Computed values

According to LDA, monteponite (CdO) (+1.5% biaxial strain in the (111) plane, other dimensions held) (remark: doubtful) has a density of states N(E) averaged over approximately EF ± 0.2 eV of 0.049 states/eV per atom. At the r²SCAN level, Nb (Im-3m) shows a density of states N(E) averaged over approximately EF ± 0.2 eV of 1.475 states/eV per atom and a mean carrier speed at the Fermi energy of 5.720 10⁵ m/s. According to PBE, rhombohedral Sb (R3̄m) (+2% biaxial strain in the (0001) plane, other dimensions held) (remark: doubtful: the k-mesh, or the interpolation on it, may be too coarse) has a density of states N(E) averaged over approximately EF ± 0.2 eV of 0.059 states/eV per atom. According to PBEsol, Al2 Ni1 Ru1 (P4/mmm) (on the lattice of RuNiSi2) has a density of states N(E) averaged over approximately EF ± 0.2 eV of 0.336 states/eV per atom and a mean carrier speed at the Fermi energy of 5.489 10⁵ m/s.